Calculated properties

Crystal	Symmetry	System	Theory	Result
Fe3AlIr2O9	P63/mcm	-	r2SCAN meta-GGA	ρ 7.56 g/cm3; E_compound − E_competing phases 177 meV atom⁻¹; E_coh per atom 5.33 eV/atom
Li2Ca2NdLuF12	P3	(11-21) surface plane	r2SCAN meta-GGA	surface energy γ 0.76 J/m2
Cs2Ba3Bi4	P21/c	-	r2SCAN+rVV10	bulk modulus B0 23 GPa
Zr4W3Os9	Pm-3m	-	r2SCAN meta-GGA	site magnetic moment (max.) 0.77 μB; μ0M 0.00 T; abs(P(EF)) 0.00 %; energy by which FM order is favored over the best competing order -14 meV per magnetic atom
Fe2ZrO5	C2/c	-	r2SCAN meta-GGA	bulk modulus B0 189 GPa
LaNb2O6	Pnma	-	r2SCAN meta-GGA	modulus of rigidity (G) 79 GPa; Young's modulus (Y) 205 GPa
LuTcN3	Pnma	(110) surface plane	r2SCAN meta-GGA	surface energy γ 0.94 J/m2
CaScCF	C2/m	-	r2SCAN meta-GGA	ρ 3.18 g/cm3; E_compound − E_competing phases 108 meV atom⁻¹; E_coh per atom 5.44 eV/atom